NaLiIrF6 (space group P-31c) | r²SCAN | average volume of sodium atoms by Bader partitioning 8.2 Å^3 | average volume of lithium atoms by Bader partitioning 3.0 Å^3 | average volume of iridium atoms by Bader partitioning 12.2 Å^3 | average volume of fluorine atoms by Bader partitioning 15.0 Å^3
K3VO4 (space group I-42m) | r²SCAN | average electron effective mass 1.60 m_e
Tl4Sc3US8 (space group R-3m) | r²SCAN | net magnetic moment μ 0.00 μB/atom
Tb3Ni6Al2 (space group Im-3m) | r²SCAN | PDOS(E_F) of terbium 5d orbitals per eV per atom of Tb 0.73 | PDOS(E_F) of nickel 3d orbitals per eV per atom of Ni 0.36 | PDOS(E_F) of aluminum 3p orbitals per eV per atom of Al 0.57